| crystal | symmetry | case | method | remark | result |
|---|---|---|---|---|---|
| monoclinic hafnium(IV) oxide | - | barium atom occupying a hafnium lattice site paired with a silicon atom occupying a hafnium lattice site (BaHf–SiHf), charge -2, atom: O with 1 Si at 1.65 Å, 1 Hf at 2.17 Å and 1 Ba at 2.48 Å, 1.6 Å from the defect | r2SCAN | - | QTAIM atomic charge of O in the ground state -1.51 e; O Bader charge variation ΔQ with respect to the perfect lattice -0.22 e |
| monoclinic zirconium(IV) oxide | P2₁/c, monoclinic | aluminum atom occupying a zirconium lattice site paired with a germanium atom occupying a zirconium lattice site (AlZr–GeZr), charge -1 | r2SCAN | - | Bader charge on a single O atom at 2.9 Å from the defect centre -1.38 e; Bader charge on a single Zr atom at 3.0 Å from the defect centre 2.67 e; Bader charge on a single O atom at 3.0 Å from the defect centre -1.42 e; Bader charge on a single O atom at 3.4 Å from the defect centre -1.30 e; 2-atom average QTAIM charge for the lower-valued of 2 kinds of O site 3.8 Å from the defect centre -1.42 e; Bader charge of one O atom 3.8 Å from the defect center (higher value of the 2 types at that distance) -1.33 e |
| low-cristobalite SiO₂ (101) facet terminated by single silanols at 4.9/nm² | - | O atom (in C3MnO3; bonded to C; one of 3 alike) of the adsorbed product of the step O-H* + Mn(MeCp)(CO)3 → O-Mn(CO)3* + MeCpH, coverage 0.61 per nm² | r²SCAN on r²SCAN+rVV10 geometries | the product may have lower forms | atoms-in-molecules (AIM) charge on O in the ground state -1.16 e; net Bader charge of the core-ionized oxygen atom, core-hole charge included -0.68 e; core-hole-induced increase in the adsorbate's Bader electron count (overestimates CT) 0.22; max–min spread in initial-state O 1s chemical shifts among like atoms 0.15 eV |
| amorphous Al2O3 with 7.2 OH per nm² | - | surface O atom (bonded to Al, and to W of the adsorbate; 0.5 Å below the adsorbate-free surface's top heavy atom) beside the adsorbed product of the step O-H* + WF6 → O-WF5* + HF, coverage 0.90 per nm² | r²SCAN on r²SCAN+rVV10 geometries | one small patch, and a learned potential made the glass; the surface is metastable, as it has a lower form; the product may have lower forms | atoms-in-molecules (AIM) charge on O in the ground state -1.11 e; net Bader charge of the core-ionized oxygen atom, core-hole charge included -0.70 e |
| GaN(101̄0) (clean surface) | - | O atom (bonded to O, and to N of the surface) of intact adsorbed O2, coverage 1.01 per nm² | r²SCAN on r²SCAN+rVV10 geometries | - | atoms-in-molecules (AIM) charge on O in the ground state -0.26 e |